{"compound": "Si3Ge2Sn", "space_group": "I-4m2, #119", "system": "+2.4% uniaxial strain along [001], other dimensions held", "method": "OFR2", "computed min. direct gap [eV]": 0.396}
{"compound": "In3Ga2P2Sb3", "space_group": "C2, #5", "system": "-0.8% biaxial strain in the (010) plane", "method": "GW (G₀W₀@HSE06)", "computed min. direct gap [eV]": 1.000}
{"compound": "stannite Cu2ZnSiTe4", "method": "GW (G₀W₀@HSE06)", "computed min. direct gap [eV]": 1.203, "measured": "band gap 1.47 eV (tetragonal)"}
{"compound": "Zr2SiGeO8", "space_group": "I-4m2, #119", "system": "-1% biaxial strain in the (110) plane", "method": "QSGW", "computed min. direct gap [eV]": 8.463}